Computed values

crystal; space group; case; method; remark; result; experimental value
LaYAl2; P4/mmm; Ge substituting for Al, 1 in 16; DFT-PBEsol; -; density of states within about 0.4 eV of the Fermi energy 0.511 states/eV per atom; -
Sc3NiAl3Si2; P-62m; -; vdW-DF2; -; density of states within about 0.2 eV of the Fermi energy 0.484 states/eV per atom; -
MgCaGe; P4/nmm; Ge-site P (P_Ge), 1 out of 8; DFT (LDA); doubtful: it includes the strain energy of another functional's geometry; energy of substitution -0.4 eV; -
(010) alpha-OsP4 surface; -; 9.3-Å-thick slab; DFT-r2SCAN; -; computed band gap 0.5 eV; bulk OsP4 (r, CdP4 type, P21/c): band gap 0.4 eV (powder, 300 to 500 K, thermal gap, twice the resistivity activation energy, resistivity vs temperature)